Simulation summary

formula  symmetry  method  result
ZrSe2I2  C2/m  r2SCAN+D3(BJ)-ATM  hole effective mass (harmonic mean over directions) 1.641 m_0
Cu2Ga2SeSTe2  C2  r2SCAN  hole effective mass (harmonic mean over directions) 0.232 m_0; highest phonon frequency at q = 0 for the cell used in the calculation 301.0 cm-1; formation energy referenced to the I212121 phases of CuGaSTe and CuGaSeTe -1.691 meV/atom